Relaxed structures from a DFT study of these cases:
- bulk polar (Pca21) Hf0.5Zr0.5O2; ordered alloy, stress-free
- bulk fcc Pt; stress-free
- a shorted capacitor of polar (Pca21) Hf0.5Zr0.5O2 (111) between Pt(111) electrodes; 6 cation planes thick, ordered alloy, fcc Pt strained to fit the film, abrupt single-domain model

They can include metastable forms, forms that only their symmetry keeps from distorting, and reference structures, such as a clean host or a free molecule. Many lattices were held, and may come from another functional. Learned potentials proposed many of the starting structures, and made any amorphous part.

A periodic stack of film and electrode (12 Hf, 47 O, 35 Pt and 12 Zr atoms), relaxed in r2SCAN+rVV10 with its third lattice vector free:
106
Lattice="-3.4862 6.227 0 -7.2698 0 0 -1.9974 -2.2408 29.9599" pbc="T T T"
Zr -5.522 2.795 0.018
Hf -2.018 2.856 0.179
O -3.765 1.624 0.553
O -9.377 4.936 0.945
O -7.339 2.648 1.013
O -0.954 0.008 1.72
O -4.951 3.321 2.005
O -7.177 5.839 2.133
O -2.215 2.822 2.32
O -5.82 0.776 2.812
Hf -3.877 1.635 2.79
Zr -7.619 1.715 2.898
Zr -9.019 4.878 3.013
Hf -5.507 4.964 3.094
O -7.279 3.727 3.548
O -2.081 0.814 3.836
O -3.573 4.715 3.912
O -4.43 2.126 4.686
O -8.434 5.444 5.005
O -7.172 1.731 5.103
O -5.696 4.941 5.235
O -9.305 2.904 5.722
Hf -7.357 3.752 5.749
Zr -1.749 0.777 5.945
Zr -3.845 3.829 5.854
Hf -5.506 0.86 6.049
O -7.295 -0.385 6.489
O -5.569 2.951 6.792
O -3.56 0.618 6.872
O -7.924 4.242 7.65
O -8.414 1.36 7.937
O -3.38 3.846 8.042
O -5.698 0.831 8.187
O -5.525 5.039 8.634
Hf -7.368 -0.352 8.703
Zr -3.859 -0.292 8.801
Zr -5.241 2.914 8.889
Hf -8.984 2.985 9.001
O -3.501 1.727 9.43
O -9.076 5.068 9.763
O -7.034 2.765 9.852
O -7.962 0.176 10.587
O -4.582 3.547 10.81
O -3.394 -0.32 10.983
O -9.162 2.973 11.146
O -5.525 0.912 11.551
Hf -3.592 1.762 11.572
Zr -7.345 1.816 11.768
Zr -8.688 4.992 11.857
Hf -5.193 5.097 11.976
O -6.903 3.834 12.488
O -9.166 0.981 12.666
O -10.502 5.002 12.82
O -4.327 2.479 13.313
O -4.53 -0.468 13.812
O -6.932 1.557 13.955
O -1.833 -1.012 14.148
O -8.909 3.231 14.198
Zr -10.843 3.876 14.616
Hf -7.116 4.045 14.672
Zr -8.773 1.045 14.757
Hf -5.167 1.102 14.865
O -3.298 1.737 15.384
O -5.408 3.13 15.436
Pt -3.897 -1.06 17.157
Pt -8.515 -0.185 17.21
Pt -7.947 2.497 17.246
Pt -9.974 4.29 17.247
Pt -5.945 0.661 17.36
Pt -3.246 1.611 17.492
Pt -5.378 3.404 17.49
Pt -7.278 -0.817 19.77
Pt -4.672 0.068 19.821
Pt -9.323 0.959 19.788
Pt -6.724 1.857 19.782
Pt -4.093 2.74 19.809
Pt -8.737 3.641 19.75
Pt -6.127 4.528 19.763
Pt -8.242 0.15 22.144
Pt -6.19 -1.646 22.164
Pt -3.581 -0.749 22.197
Pt -5.618 1.011 22.238
Pt -10.276 1.921 22.168
Pt -7.634 2.803 22.166
Pt -5.028 3.696 22.164
Pt -2.545 -1.612 24.521
Pt -7.194 -0.746 24.527
Pt -9.22 1.047 24.529
Pt -11.253 2.806 24.523
Pt -8.647 3.717 24.528
Pt -6.61 1.932 24.562
Pt -4.586 0.138 24.684
Pt -10.21 1.94 26.87
Pt -7.606 2.835 26.93
Pt -12.225 3.771 26.878
Pt -6.144 -1.621 27.02
Pt -3.542 -0.749 26.999
Pt -8.15 0.176 26.955
Pt -5.567 1.072 27.031
O -10.224 1.887 28.885
O -3.418 -1.014 29.077
O -5.672 1.542 29.183
O -7.974 -1.443 29.496
O -7.842 2.678 29.739
Hf -5.887 3.567 29.794
Zr -9.709 3.594 29.946

A periodic stack of film and electrode (12 Hf, 47 O, 35 Pt and 12 Zr atoms), relaxed in r2SCAN+rVV10 with its third lattice vector free:
106
Lattice="-3.4862 6.227 0 -7.2698 0 0 -2.1135 -2.1743 30.0155" pbc="T T T"
Hf -2.041 2.85 0.164
O -3.787 1.615 0.551
O -9.394 4.93 0.937
O -7.362 2.646 1.009
O -0.969 -0.003 1.711
O -4.98 3.303 2.007
O -7.199 5.831 2.129
O -2.238 2.816 2.312
O -5.839 0.763 2.825
Hf -3.896 1.624 2.767
Zr -7.633 1.709 2.873
Zr -9.036 4.865 2.992
Hf -5.525 4.956 3.072
O -7.304 3.721 3.548
O -2.094 0.81 3.823
O -3.592 4.704 3.907
O -4.436 2.105 4.686
O -8.465 5.427 5.011
O -7.187 1.725 5.101
O -5.718 4.933 5.222
O -9.323 2.896 5.712
Hf -7.379 3.745 5.741
Zr -3.86 3.82 5.829
Zr -1.773 0.777 5.918
Hf -5.516 0.853 6.021
O -7.327 -0.393 6.488
O -5.584 2.953 6.784
O -3.572 0.586 6.874
O -7.942 4.223 7.663
O -8.42 1.365 7.916
O -3.4 3.83 8.033
O -5.712 0.819 8.18
Hf -7.38 -0.359 8.66
Zr -3.899 -0.311 8.798
O -5.537 5.022 8.755
Zr -5.245 2.869 8.861
Hf -9.003 2.951 9.023
O -3.502 1.706 9.414
O -9.137 5.045 9.792
O -7.039 2.803 9.883
O -8.002 0.297 10.521
O -4.573 3.45 10.777
O -3.483 -0.267 10.949
O -9.164 2.913 11.207
O -5.591 0.901 11.629
Hf -3.6 1.743 11.632
Hf -5.193 5.115 11.671
Zr -7.343 1.888 11.826
Zr -8.739 5.006 11.9
O -6.852 4.001 12.488
O -10.658 4.929 12.666
O -1.873 0.765 12.835
O -4.311 2.438 13.332
O -4.551 -0.416 13.848
O -6.925 2.007 13.959
O -8.971 3.276 14.019
Zr -10.76 3.989 14.637
Hf -7.276 4.087 14.737
Hf -5.264 1.19 14.826
O -7.245 -0.217 14.942
Zr -8.664 1.231 14.89
O -5.392 3.602 15.253
O -3.358 1.822 15.423
Pt -3.879 -0.822 17.179
Pt -7.905 2.742 17.204
Pt -8.518 0.07 17.44
Pt -9.928 4.516 17.357
Pt -5.885 0.943 17.458
Pt -3.259 1.836 17.504
Pt -5.312 3.672 17.467
Pt -7.341 -0.694 19.847
Pt -9.413 1.093 19.848
Pt -6.809 1.994 19.823
Pt -4.181 2.869 19.823
Pt -8.804 3.755 19.809
Pt -6.208 4.656 19.803
Pt -4.752 0.185 19.886
Pt -6.319 -1.558 22.226
Pt -3.703 -0.668 22.248
Pt -8.364 0.234 22.207
Pt -10.399 2.004 22.188
Pt -7.759 2.892 22.214
Pt -5.15 3.78 22.205
Pt -5.741 1.099 22.284
Pt -2.675 -1.547 24.572
Pt -7.333 -0.674 24.593
Pt -9.353 1.12 24.572
Pt -6.742 2.004 24.606
Pt -11.382 2.873 24.558
Pt -8.786 3.789 24.583
Pt -4.717 0.205 24.725
Pt -10.351 1.995 26.909
Pt -12.374 3.813 26.94
Pt -3.685 -0.696 27.041
Pt -8.295 0.226 27.017
Pt -7.744 2.884 26.98
Pt -6.289 -1.573 27.083
Pt -5.708 1.119 27.073
O -10.364 1.941 28.931
O -3.564 -0.956 29.126
O -5.815 1.598 29.242
O -8.119 -1.378 29.568
O -7.983 2.737 29.802
Hf -6.027 3.625 29.825
Zr -7.656 0.612 30.01
Zr -9.848 3.653 29.975
